First-principles data

According to r2SCAN meta-GGA, Sr2Pt7AlAs3 (space group I-4m2, #119) has a formation energy from the elements of -0.8 eV per atom.

At the BEEF-vdW level, ErNi2Al3 (space group P6/mmm, #191) shows a formation energy from the elements of -0.7 eV per atom.

According to r2SCAN meta-GGA, Lu2Co2Al (space group Immm, #71) has a formation energy from the elements of -0.3 eV per atom.

At the r²SCANh level, CuPdAsSe2 (space group P21/c) shows a formation energy from the elements of -0.2 eV per atom.

According to r2SCAN meta-GGA, MnCo3Al2 (space group P4/mmm, #123) has a formation energy from the elements of -0.4 eV per atom.

According to r²SCAN+rVV10, ZnMnO3 (space group R-3) has a formation energy from the elements of -2.0 eV per atom.

At the r2SCAN meta-GGA level, ordered Hf0.75Zr0.25N (space group R-3m, #166) shows a formation energy from the elements of -1.9 eV per atom.

According to r2SCAN meta-GGA, TmCo6Si4 (space group P-6m2) has a formation energy from the elements of -0.5 eV per atom.